Computed values

Cr3Si-type Nb3Si, +2.4% [001] uniaxial strain; sX-LDA; DOS within ~0.2 eV of E_F 0.943 states/eV per atom
cubic V3IrN (Pm-3m); GGA-PBEsol; formation energy -0.84 eV/atom
orthorhombic Ce2Au2O2TeS (Imma); r²SCAN; net spin moment 0.12 μB per atom
tetragonal BaNiPdP4 (I-4m2), uniaxial ε_[100] = -1.5%, ε_⊥ = 0; PBEsol+DMFT; largest lasting magnetic moment of any d shell in the paramagnetic regime 0.061 μB; largest instantaneous d-electron local moment 0.970 μB; mass enhancement factor 1.085
orthorhombic Bi2GeO5 (Cmc2_1); HSE; computed minimum direct band gap 3.851 eV; vs observed: Bi2GeO5 (orthorhombic, Cmc21): optical gap = 3.35 eV (powder, nanostructure, from absorption edge near 370 nm, nanosheet microflowers, UV-vis diffuse reflectance)
PdNi2AsTe (P21/m); r²SCAN; volume 16.8 Å^3/atom
tetragonal V5CoSi2 (P-4m2), +3.6% [110] uniaxial strain; r²SCAN; DOS within ~0.2 eV of E_F 0.739 states/eV per atom; σ (uniaxial, tension positive) 10.72 GPa
tetragonal MnNi2Ga3 (P4/mmm); GGA-PBEsol (remark: not the ground state); S-wave velocity of the polycrystalline material 2.733 km s⁻¹; Debye temperature derived from elastic moduli 397.1 K
VO2 (Fmm2); LDA (remark: doubtful: the cell isn't fully relaxed); DOS within ~0.2 eV of E_F 0.716 states/eV per atom; average Fermi velocity 1.777 10⁵ m/s; spin polarization ratio near the Fermi energy -35.86 %; maximum local spin moment 0.378 μB
orthorhombic In2GaS (Cmcm), -3% (010) biaxial strain; r²SCAN; first-shell S bond distance (max.) 2.908 Å; lattice strain Δd/d_0 of the (010) planes 3.250 %
triclinic C28H12F4N4O2S2 (P-1), at 2 gigapascals; r²SCAN+D3(BJ)-ATM (remark: doubtful); electron effective mass m* 1.43 m_e
trigonal VW2Se4Te2 (P3m1), using the TaW2Se4Te2 cell parameters; PBEsol+DMFT; largest lasting magnetic moment of any d shell in the paramagnetic regime 0.809 μB; largest instantaneous d-electron local moment 2.032 μB; mass enhancement factor 1.600
trigonal BiFe2F9 (P321); GGA-PBEsol (remark: not the ground state); net spin moment 0.83 μB per atom
tetragonal Ir4Ru5Ni (P4/mmm); GGA-PBEsol; DOS within ~0.2 eV of E_F 1.073 states/eV per atom
Ta2MoO8 (Cmm2); HSE; computed band gap 2.47 eV
monoclinic Ca5P8 (C2/m), -1% (001) biaxial strain; DSH; computed band gap 1.91 eV
tetragonal TaW2Mo13 (P4/mmm); OFR2 (remark: doubtful); DOS within ~0.4 eV of E_F 0.580 states/eV per atom
orthorhombic VPtGa (Cmcm), -4.5% [010] uniaxial strain; MACE-MPA-0 (machine-learned potential); volume 14.4 Å^3/atom
Au4TeSe5 (I4/m); rev-vdW-DF2; DOS within ~0.2 eV of E_F 0.426 states/eV per atom
CdAl4P4Se (R3m); GGA-PBEsol; formation energy -0.54 eV/atom
tetragonal Pb2CaNSb (P4/mmm); vdW-DF-C09; computed band gap 0.00 eV
BaCa3Rh6Cu2 (R3m), -3.6% uniaxial strain along [0001]; HSE; computed band gap 0.00 eV
monoclinic C13H11Br2N2Sb (Cm), +1% (001) biaxial strain; r²SCAN; total energy per atom referenced to zero strain 0.115 meV/atom; average in-plane stress (tensile positive) 0.088 GPa
cubic MnIr2Sn (Fm-3m); r²SCAN; lowest optical-branch frequency at the BZ center (negative for an imaginary mode) 130.6 cm⁻¹
trigonal SiC (P3m1), +2% (11-20) biaxial strain; revTPSS; electron effective mass m* 0.34 m_e; vs observed: unstrained SiC (alpha, wurtzite, P63mc): electron mass = 0.6 m_e (300 K)
BaH4O2Br2 (C2/m); GGA-PBEsol; volume 23.4 Å^3/atom
triclinic Cr2VNb2N5 (P-1), C2/m-ordered; GGA-PBEsol; volume 9.3 Å^3/atom
orthorhombic Zr2Co3NiSi4 (C222); MS1 (remark: doubtful: it includes the strain energy of another functional's geometry); formation energy -0.74 eV/atom
Co2Ga2Ge (P-3m1), +2% biaxial strain in the (0001) plane; BLYP; DOS within ~0.2 eV of E_F 0.705 states/eV per atom
orthorhombic Ga6S2OSe6 (Imm2); SevenNet-0 (machine-learned potential); volume 24.5 Å^3/atom
Hf3S5Te (P3m1), +3.6% biaxial strain in the (0001) plane, other dimensions held; r²SCAN+D3(BJ); mean distance to the closest neighbouring atom 2.603 Å; d_min(S–first shell) 2.538 Å; first-shell S bond distance (max.) 2.579 Å
bcc Nb, +1.6% equibiaxial strain in (110), other strain components zero; r²SCAN; DOS within ~0.2 eV of E_F 1.526 states/eV per atom; average Fermi velocity 5.568 10⁵ m/s; total energy per atom referenced to zero strain 9.028 meV/atom; average in-plane stress (tensile positive) 5.529 GPa